First-principles data

* Sr2CuO2Br in R-3m: r²SCAN + SOC r2SCAN gap with the coupling 2.83 eV
* NaAlSn2F8 in P-1, No. 2: r²SCAN + SOC r2SCAN gap with the coupling 4.61 eV
* Ag2Mg2SeO6 in C2/m: r²SCAN + SOC r2SCAN gap with the coupling 1.30 eV
* HfSn(PO4)2 in C2/m, No. 12: r²SCAN + SOC r2SCAN gap with the coupling 4.22 eV
* Ba3TeSe2 in P-3m1, No. 164: r²SCAN + SOC r2SCAN gap with the coupling 1.80 eV
* ThS2Br2 in C2/m, No. 12: r²SCAN + SOC r2SCAN gap with the coupling 2.46 eV
* Ba2CaGa2O6 in I4/mmm, No. 139: r²SCAN + SOC r2SCAN gap with the coupling 1.79 eV
* Rb2PdS2 in Immm: r²SCAN + SOC r2SCAN gap with the coupling 1.33 eV
* Rb3Tl3PbCl8 in R-3m, No. 166: r²SCAN + SOC r2SCAN gap with the coupling 3.64 eV
* palladium difluoride in Pbca, No. 61: r²SCAN + SOC r2SCAN gap with the coupling 0.89 eV
* (N2)(AsF5) in P1, No. 1: r²SCAN + SOC r2SCAN gap with the coupling 6.39 eV
* SrCaGe in P-62m, No. 189: r²SCAN + SOC r2SCAN gap with the coupling 0.05 eV
* Na3PO2S2 in Pbca: r²SCAN + SOC r2SCAN gap with the coupling 4.01 eV
* diantimony pentoxide in Pbam, No. 55: r²SCAN + SOC r2SCAN gap with the coupling 0.15 eV [experiment: Sb2O5 (phase not stated): band gap 3.0 eV (anodic passive film on the metal)]
* Ca2CdCl6 in C2/m, No. 12: r²SCAN + SOC r2SCAN gap with the coupling 4.59 eV
* Ba3Al2As4 in C2/c, No. 15: r²SCAN + SOC r2SCAN gap with the coupling 1.32 eV